Calculated properties

1. a single Mo adatom on Ta(110) with Zr in a quarter of its top layer: transition-state theory on r2SCAN+rVV10 (remark: not checked against measurements; the slab's magnetism may be an artefact; the added element's arrangement is assumed) rate per path of hopping in the easiest direction (25 °C) 5.7e-11 s⁻¹, rate per path of hopping in the easiest direction (100 °C) 2.3e-06 s⁻¹, rate per path of hopping in the easiest direction (250 °C) 0.43 s⁻¹, rate per path of hopping in the easiest direction (400 °C) 360 s⁻¹
2. adsorbed F monomer on the p(2×2) buckled-dimer phase of clean Si(100): transition-state theory on rev-vdW-DF2 (remark: the same calculation in r2SCAN+rVV10 missed its lab check on barriers; the prefactor is assumed, and may be tenfold off) rate per path of hopping in the easiest direction (25 °C) 3.6e-15 s⁻¹, rate per path of hopping in the easiest direction (100 °C) 1.4e-09 s⁻¹, rate per path of hopping in the easiest direction (250 °C) 0.0033 s⁻¹, rate per path of hopping in the easiest direction (400 °C) 12 s⁻¹
3. a single Cu adatom on one layer of pseudomorphic Au on W(110): transition-state theory on r2SCAN+rVV10 (remark: not checked against measurements; the added element's arrangement is assumed) rate per path of hopping in the easiest direction (25 °C) 2.8e+06 s⁻¹, rate per path of hopping in the easiest direction (100 °C) 4.3e+07 s⁻¹, rate per path of hopping in the easiest direction (250 °C) 9.5e+08 s⁻¹, rate per path of hopping in the easiest direction (400 °C) 5.3e+09 s⁻¹
4. single Mo adatom on the Cu_0.75In_0.25 top layer of Cu(100): transition-state theory on RPBE with r2SCAN+rVV10's prefactor (remark: not checked against measurements; the adatom is metastable, as it's lower once it enters or rearranges the surface; the adatom is partly embedded, or the surface buckles under it; functionals disagree on its spin; the added element's arrangement is assumed) rate per path of hopping in the easiest direction (25 °C) 3.8e+06 s⁻¹, rate per path of hopping in the easiest direction (100 °C) 5.5e+07 s⁻¹, rate per path of hopping in the easiest direction (250 °C) 1.1e+09 s⁻¹, rate per path of hopping in the easiest direction (400 °C) 6.1e+09 s⁻¹
5. isolated Ni adatom on Ni(111) biaxially stretched by 1.5%: transition-state theory on RPBE (remark: not checked against measurements) rate per path of hopping in the easiest direction (25 °C) 5.9e+10 s⁻¹
6. individual Cu atom on the (111) surface of Pd: transition-state theory on PBEsol (remark: the same calculation in r2SCAN+rVV10 missed its lab check on barriers) rate per path of hopping in the easiest direction (25 °C) 1.5e+10 s⁻¹, rate per path of hopping in the easiest direction (100 °C) 4e+10 s⁻¹
7. individual Cu atom on the (0001) surface of Ti: transition-state theory on RPBE with PBEsol's prefactor (remark: the same calculation in r2SCAN+rVV10 missed its lab check on barriers; only a scale, as the barrier is under 3 kT) rate per path of hopping in the easiest direction (25 °C) 8.7e+11 s⁻¹, rate per path of hopping in the easiest direction (100 °C) 1e+12 s⁻¹, rate per path of hopping in the easiest direction (250 °C) 1.3e+12 s⁻¹, rate per path of hopping in the easiest direction (400 °C) 1.5e+12 s⁻¹
8. single Ir adatom on a pseudomorphic monolayer Ir film on Ru(0001): transition-state theory on r2SCAN+rVV10 (remark: not checked against measurements; the added element's arrangement is assumed) rate per path of hopping in the easiest direction (25 °C) 2.2e+06 s⁻¹, rate per path of hopping in the easiest direction (100 °C) 3.5e+07 s⁻¹, rate per path of hopping in the easiest direction (250 °C) 8.6e+08 s⁻¹, rate per path of hopping in the easiest direction (400 °C) 5e+09 s⁻¹
9. a single Zr adatom on bare TiN(100): transition-state theory on RPBE with r2SCAN+rVV10's prefactor (remark: the same calculation in r2SCAN+rVV10 missed its lab check on barriers; the program warned about an electronic state) rate per path of hopping in the easiest direction (25 °C) 1e+09 s⁻¹, rate per path of hopping in the easiest direction (100 °C) 4.4e+09 s⁻¹, rate per path of hopping in the easiest direction (250 °C) 2.3e+10 s⁻¹, rate per path of hopping in the easiest direction (400 °C) 5.9e+10 s⁻¹
10. lone Rh adatom on Rh(111) capped with one pseudomorphic Cu monolayer: transition-state theory on PBEsol (remark: not checked against measurements; the added element's arrangement is assumed; only a scale, as the barrier is under 3 kT) rate per path of hopping in the easiest direction (250 °C) 2.8e+11 s⁻¹, rate per path of hopping in the easiest direction (400 °C) 4.8e+11 s⁻¹
11. a single Mo adatom on two layers of pseudomorphic Ag on Mo(110): transition-state theory on RPBE with r2SCAN+rVV10's prefactor (remark: not checked against measurements; a lower site may have been missed; the added element's arrangement is assumed) rate per path of hopping in the easiest direction (25 °C) 5.7e+10 s⁻¹
12. single Cu atom adsorbed on the bare Ta-terminated θ-TaN(0001) surface: transition-state theory on rev-vdW-DF2 (remark: the same calculation in r2SCAN+rVV10 missed its lab check on barriers) rate per path of hopping in the easiest direction (25 °C) 2.3e+09 s⁻¹, rate per path of hopping in the easiest direction (100 °C) 9.2e+09 s⁻¹, rate per path of hopping in the easiest direction (250 °C) 4.3e+10 s⁻¹
13. lone Mo atom adsorbed on Ir(111) with both in-plane lattice constants expanded by 3%: transition-state theory on RPBE with r2SCAN+rVV10's prefactor (remark: not checked against measurements) rate per path of hopping in the easiest direction (25 °C) 220 s⁻¹, rate per path of hopping in the easiest direction (100 °C) 25000 s⁻¹, rate per path of hopping in the easiest direction (250 °C) 5.4e+06 s⁻¹, rate per path of hopping in the easiest direction (400 °C) 1.1e+08 s⁻¹
14. single Mo adatom on fcc Co(100): transition-state theory on RPBE (remark: the same calculation in r2SCAN+rVV10 missed its lab check on barriers) rate per path of hopping in the easiest direction (25 °C) 6.9 s⁻¹, rate per path of hopping in the easiest direction (100 °C) 1400 s⁻¹, rate per path of hopping in the easiest direction (250 °C) 600000 s⁻¹, rate per path of hopping in the easiest direction (400 °C) 1.7e+07 s⁻¹
15. Rh monomer on bare MgO(100): transition-state theory on r2SCAN+rVV10 (remark: this method missed its lab check on barriers; only a scale, as the barrier is under 3 kT) rate per path of hopping in the easiest direction (400 °C) 7.3e+10 s⁻¹
16. single Ru adatom on monolayer MoS2 under 3% of biaxial tension: transition-state theory on HSE06//r2SCAN+rVV10 with r2SCAN+rVV10's prefactor (remark: the same calculation in r2SCAN+rVV10 missed its lab check on barriers; the program warned about an electronic state) rate per path of hopping in the easiest direction (25 °C) 0.45 s⁻¹, rate per path of hopping in the easiest direction (100 °C) 190 s⁻¹, rate per path of hopping in the easiest direction (250 °C) 180000 s⁻¹, rate per path of hopping in the easiest direction (400 °C) 8.4e+06 s⁻¹